## ScAlN2 in P-4m2, No. 115, +2% (001) biaxial strain
PBEsol results
remark: without LO-TO splitting
top optical phonon: 628 cm⁻¹